compound, space group, system, theory, remark, result
Ge, -, "substitutional tungsten impurity (W_Ge), at the measured lattice, charge -1, spin 1/2, about D2d symmetry", PBEsol on HSE06 geometries, -, total spin population on the Ge atoms 0.25 electrons; total spin population on the W atoms 0.75 electrons
zinc-blende SiGe, -, "manganese replacing silicon (Mn_Si), ordered alloy, q = 0, S = 3/2, approximately C_3v symmetry", DD-PBE0 on HSE06 geometries, may be spin-contaminated; sensitive to the k-mesh, total spin population on the Ge atoms -0.70 electrons; total spin population on the Mn atoms 3.97 electrons; total spin population on the Si atoms -0.27 electrons
quartz-type GeO2, -, "magnesium replacing germanium (Mg_Ge), q = -1, S = 1/2, approximately C2 symmetry", r2SCAN on HSE06 geometries, -, total spin population on the Ge atoms -0.01 electrons; total spin population on the Mg atoms -0.01 electrons; total spin population on the O atoms 1.02 electrons
monoclinic ZrO2, -, "niobium replacing zirconium complexed with germanium replacing zirconium (Nb_Zr–Ge_Zr), q = 0, S = 1/2, approximately C1 symmetry", r2SCAN on HSE06 geometries, this charge is never the stable one, total spin population on the Ge atoms 0.47 electrons; total spin population on the Nb atoms 0.02 electrons; total spin population on the O atoms 0.46 electrons; total spin population on the Zr atoms 0.05 electrons
hexagonal La2O3, P-3m1, "Ge on La's site next to interstitial O, charge 0, spin 1/2, about C1 symmetry", DD-PBE0 on HSE06 geometries, this charge is never the stable one, total spin population on the Ge atoms 0.00 electrons; total spin population on the La atoms 0.00 electrons; total spin population on the O atoms 1.00 electrons